{"formula": "hydroxylated (101) face of α-cristobalite SiO2 with 4.9 OH nm⁻² present as single silanols", "case": "band of the Mo-N stretch of N bonded to C and Mo (mixed with the C-N stretch of N bonded to C and Mo; rock of CH3 bonded to C; one mode per cell) at the reacting site after the step O-H* + Mo(NtBu)2(NMe2)2 → O-Mo(NtBu)2(NMe2)* + HNMe2, 1.6 nm² supercell", "xc": "rev-vdW-DF2", "remark": "such values missed their lab check in r2SCAN+rVV10; the product may have lower forms", "harmonic wavenumber [cm-1]": 1087}
{"formula": "2×1-reconstructed (100) face of silicon with one hydrogen atom chemisorbed on every dimer atom", "case": "band of the symmetric C-H stretch of CH3 bonded to O (2 modes per cell) at the reacting site after the step Si-H* + SiPh(OMe)3 → Si-SiPh(OMe)2* + MeOH, 1.2 nm² supercell", "xc": "rev-vdW-DF2", "remark": "the product may have lower forms", "harmonic wavenumber (intensity-weighted mean) [cm-1]": 2890}